Simulation summary

Ca$_{2}$CdAs$_{2}$ (Cmc2$_{1}$, orthorhombic)
functional: HSE06 with spin–orbit coupling
intrinsic carrier density at 900 K: 2e+15 cm^-3

RhO$_{2}$ (P4$_{2}$/mnm, tetragonal)
functional: r2SCAN
remark: may be too low, without LO-TO splitting
max. phonon frequency: 734 cm-1

CuBSe$_{2}$ (Pna2$_{1}$, orthorhombic), at a temperature of 300 K
functional: r2SCAN
single-grain lattice thermal conductivity κ$_{l}$ (a axis, 100 nm grain): 2.9 W/m·K
κ$_{L}$ along b in a single 100 nm grain: 2.7 W/m·K
lattice thermal conductivity along the c axis within a single 100 nm grain: 3.2 W/m·K

Sr$_{3}$GeN$_{3}$ (R$\bar{3}$, rhombohedral), electrons in the conduction band
functional: HSE06 with spin–orbit coupling
Seebeck coefficient (1e+18 cm⁻³ doping, 600 K): -562 μV K⁻¹
Seebeck coefficient (1e+19 cm⁻³ doping, 600 K): -368 μV K⁻¹
Seebeck coefficient (1e+20 cm⁻³ doping, 600 K): -180 μV K⁻¹
Seebeck coefficient (1e+21 cm⁻³ doping, 600 K): -49 μV K⁻¹

double perovskite Ba$_{2}$HoRuO$_{6}$
functional: r2SCAN
remark: without LO-TO splitting
highest Γ-point phonon frequency: 776 cm-1

Ba2YInO5 (Cmc21), electrons
functional: r2SCAN with spin–orbit coupling
Seebeck coefficient (1e+18 cm⁻³ doping, 300 K): -381 μV K⁻¹
Seebeck coefficient (1e+19 cm⁻³ doping, 300 K): -193 μV K⁻¹
Seebeck coefficient (1e+20 cm⁻³ doping, 300 K): -60 μV K⁻¹

CdZnO$_{2}$ (P$\bar{4}$m2, tetragonal)
functional: HSE06 with spin–orbit coupling
thermopower S (undoped, T = 900 K): -603 μV K⁻¹

NaZnZr$_{2}$F$_{11}$ (C2/m, monoclinic)
functional: r2SCAN
distance to the convex hull: 4 meV atom⁻¹
cohesive energy E$_{c}$: 5.21 eV per atom
calculated density: 3.74 g/cc

Ag2WS4 (P-42m)
functional: r2SCAN+rVV10 and r2SCAN
position of the strongest Raman peak: 226 cm-1
area fraction of the most intense Raman line in per cent: 33
Raman efficiency (strongest line): 1500 ×10⁻⁹ per cm per sr
spectrally integrated Raman efficiency (all bands): 4500 ×10⁻⁹ per cm per sr
Tr(ε$_{∞}$)/3: 4.98

Ba$_{3}$Ag$_{2}$S$_{4}$ (C2/m, monoclinic), electrons in the conduction band
functional: HSE06 with spin–orbit coupling
peak thermoelectric power factor per relaxation time at room temperature: 7.1 ×10¹⁰ W/(m K² s)
peak thermoelectric power factor per relaxation time at 600 K: 17 ×10¹⁰ W/(m K² s)
peak thermoelectric power factor per relaxation time at 900 K: 27 ×10¹⁰ W/(m K² s)

inverse trirutile Cr$_{2}$WO$_{6}$, at a temperature of 600 K
functional: r2SCAN+U
cubic anharmonicity of the forces at classical thermal amplitudes as a percentage of the harmonic term: 20
Γ$_{4ph}$ as a percentage of Γ$_{total}$ for heat-carrying phonons: 6
coherence contribution to lattice thermal conductivity in percent: 5

KYO$_{2}$ (R$\bar{3}$m, rhombohedral)
functional: r2SCAN
calculated E$_{g}$^dir: 4.79 eV

MgMnHfS$_{4}$ (Imma, orthorhombic)
functional: r2SCAN and PBEsol+U
vibrational frequency with the highest IR intensity: 175 cm-1
integrated IR intensity (strongest peak): 1022 km/mol
total IR intensity: 3826 km/mol
ω$_{LO}$,max: 387 cm-1

CsBaPS$_{4}$ (Pnma, orthorhombic), holes in the valence band
functional: r2SCAN with spin–orbit coupling
Seebeck coefficient (1e+18 cm⁻³ doping, 600 K): 682 μV K⁻¹
Seebeck coefficient (1e+19 cm⁻³ doping, 600 K): 484 μV K⁻¹
Seebeck coefficient (1e+20 cm⁻³ doping, 600 K): 285 μV K⁻¹
Seebeck coefficient (1e+21 cm⁻³ doping, 600 K): 95 μV K⁻¹

BiTeSe (C2/m, monoclinic), holes in the valence band
functional: HSE06 with spin–orbit coupling
Seebeck coefficient (1e+18 cm⁻³ doping, 600 K): 266 μV K⁻¹
Seebeck coefficient (1e+19 cm⁻³ doping, 600 K): 353 μV K⁻¹
Seebeck coefficient (1e+20 cm⁻³ doping, 600 K): 190 μV K⁻¹
Seebeck coefficient (1e+21 cm⁻³ doping, 600 K): 71 μV K⁻¹

BiCuSnS$_{4}$ (Imma, orthorhombic)
functional: r2SCAN with spin–orbit coupling
remark: The undoped crystal's own electrons and holes change the coefficient by 10 μV/K or more up to 10²⁰ per cm³ at 300 K, up to 10²⁰ at 600 K and up to 10²¹ at 900 K, and the second set's often at heavier doping and lower temperature too. Those values, of which some even have their sign reversed, hang on the overlap, and on giving electrons and holes the same relaxation time. r2SCAN can close a real gap. HSE06 gives these bands a gap of 0.29 eV
thermopower S (undoped, T = 300 K): -8 μV K⁻¹
thermopower S (undoped, T = 600 K): -36 μV K⁻¹
thermopower S (undoped, T = 900 K): -55 μV K⁻¹